First-principles data

Within ωB97M-V/SMD//B3LYP-D4, the aqueous cleavage of the Si-C bond of Si(OH)3-C2H5 (a cluster model of a low-k film, as made or after a plasma) by water (3 further explicit waters, in pure water, dissociative path) (remark: this method missed its lab check; the change with temperature is unreliable) is found to have an effective activation Gibbs energy at 80 °C (maximum rise above the lowest preceding minimum, reactants included) of 215.2 kJ mol⁻¹, a log10 k (Eyring, per bond, k in s⁻¹, 80 °C, pure water) of -19.0, an effective activation Gibbs energy at 160 °C (maximum rise above the lowest preceding minimum, reactants included) of 229.5 kJ mol⁻¹ and a log10 k (Eyring, per bond, k in s⁻¹, 160 °C, pure water) of -14.7.

loss of Br⁻ from gaseous CHClBr⁻ to give CHCl was studied in ωB97M-V//ωB97X-D3(BJ) (remark: not checked against measurements; a ground state's spin is unsure), where its dissociation energy (T = 0 K) equals 1.16 eV.